Simulation summary

RPBE//r²SCAN+rVV10 gives GaN(0001) with a 3:4 F:top-layer Ga ratio, after substitution of 5.7 N nm⁻² by 3 F apiece (1.05 nm² supercell) (remark: a rebuilt layer, which a real surface needn't reach; the polar slab has an unscreened field) a vacuum level offset between the modified and unmodified surfaces (modified minus unmodified), referenced to the bulk-like region of the slab of 0.66 eV.
rev-vdW-DF2 gives SiH2I2* on Ni–Si-terminated NiSi(111) with 1.9 preadsorbed Cp groups per nm² (supercell area of 1.54 nm²) (remark: an adsorbed state may be short-lived) an adsorbate I–Si bond length of 2.48 Å and an adsorbate Si–H bond length of 1.49 Å.
ωB97M-V/SMD//B3LYP-D4 predicts that the reaction of H3O⁺(aq) with the SiO2 model cluster Si(OH)2F-OSi(OH)3 that hydrolyzes the Si–O bond (2 additional explicit H₂O, etchant at 1 mol L⁻¹, associative reaction path) (remark: this method missed its lab check; probably too high, as the hydronium must stay beside the bond) has a largest free energy barrier at 25 °C measured from the reactants or any preceding minimum of 83.0 kJ/mol, a log₁₀(k_TST/s⁻¹) per bond (25 °C, [etchant] = 1 M) of -1.7 and an Eyring log(k_2/M⁻¹ s⁻¹) per bond at 25 °C and infinite dilution of -1.7.
r²SCAN ΔSCF on r²SCAN+rVV10 geometries predicts that a C atom (bonded to H and 2 C, and to Ir of the surface; C-C 1.45 to 1.50 Å, C-surface Ir 2.18 Å) of intact adsorbed Ir(acac)3 on clean Ir(111) (0.63 nm⁻² coverage) (remark: not checked against measurements) has a core-level C 1s binding-energy shift (relative to C bonded to H and 2 C in gaseous Ir(acac)3, after adding the adsorbate-free surface's work function) of 0.08 eV, an initial-state part of the C 1s shift (relative to C bonded to H and 2 C in gaseous Ir(acac)3, after adding the adsorbate-free surface's work function) of 2.47 eV and a final-state (screening) part of the C 1s shift (relative to C bonded to H and 2 C in gaseous Ir(acac)3, after adding the adsorbate-free surface's work function) of -2.39 eV.
LAK on r²SCAN geometries predicts that an O atom (bonded to 1 In, 1 Ga and 2 Zn at 1.95 to 2.09 Å) in amorphous In-Ga-Zn oxide (In:Ga:Zn = 1:1:2) (defect-free, quenched sample 8) (remark: such values missed their lab check; a learned potential made the glass) has an oxygen-17 quadrupolar coupling C_Q of 2.23 MHz.
DD-PBE0 on HSE06 geometries predicts that the Si-B pair (Si_{C}–B_{C}) in cubic diamond (C) (charge 0, spin 1/2, about C3v symmetry, nucleus: C with 4 C at 1.53 to 1.54 Å, 4.8 Å from the atom with the most spin, mean of 3 alike) has a carbon-13 contact hyperfine coupling of 3.09 MHz, a dipolar ¹³C hyperfine coupling constant T (A∥ = a_iso + 2T) of 0.97 MHz and a net spin within the atom's Voronoi cell of 0.006 electrons.
PBEsol ΔSCF on r²SCAN+rVV10 geometries predicts that a Si atom (bonded to 3 Cl and Si, and to Ge of the surface) of intact adsorbed Si2Cl6 on buckled-dimer Si0.5Ge0.5(100)p(2×2) surface without adsorbates (0.82 nm⁻² coverage) (remark: its lab check passed, but had no case like this; one random arrangement of the alloy; at best metastable, as a reacted form is lower) has a Si 2p3/2 core-level binding energy (CLBE, from the surface's pre-adsorption vacuum level, aligned to one measured peak) of 106.54 eV and a Si 2p3/2 chemical shift referenced to the substrate's own Si 2p3/2 line of 2.25 eV.
DFT-r2SCAN gives Ru substituting for Co at the Σ3 (112)[1-10] symmetric tilt grain boundary of fluorite CoSi2 (solute concentration per unit boundary area: 2.89 nm⁻²) a smallest distance between an ruthenium atom and any silicon atom of 2.40 Å, a Bader-analysis charge state of the ruthenium solute (negative = electrons gained) of -1.18 e and a solute-induced expansion normal to the boundary (relative to the clean boundary) of 0.10 Å.